Calculated properties

| Compound | Symmetry | Functional | Remark | Result |
|---|---|---|---|---|
| Mg2Rh3Sn2 | R-3m | r²SCAN | - | CIELAB lightness 78; a* value -1; colour coordinate b* 13; C*ab 13 |
| LaYInGa | P4mm | r²SCAN | - | 4p-projected electron count per Ga site in the occupied bands 2.1; centre of gravity of the occupied Ga 4p states with respect to the Fermi energy -1.79 eV |
| Na3UF8 | I4/mmm | r²SCAN+U | - | depth of the opposite-spin VBM below the overall VBM 1.99 eV; CBM offset between the two spin channels 0.72 eV |
| HfZr3N | Pm-3m | r²SCAN | - | free-carrier plasma energy without interband screening 4.33 eV; lowest volume plasmon energy Ep 12.81 eV; solar energy absorption of an opaque layer 43 %; visible light transmission (VLT) through a 10 nm film 23 %; mean interband ε″ (800–2500 nm) 30 |
| LaMgIr4 | F-43m | r²SCAN | elastically unstable | elastic modulus c11 159 GPa; elastic modulus c12 211 GPa; elastic modulus c44 50.6 GPa |
| YCrIrO6 | P-31c | r²SCAN+U | - | heat of formation -2.17 eV atom⁻¹ |
| VCrAlC | R3m | r²SCAN | - | shortest Cr–C bond length 1.98 Å; shortest V–C bond length 2.00 Å; shortest Cr–Al bond length 2.71 Å |
| Cs2RbScF6 | I4/m | r²SCAN | - | heat of formation -3.57 eV atom⁻¹ |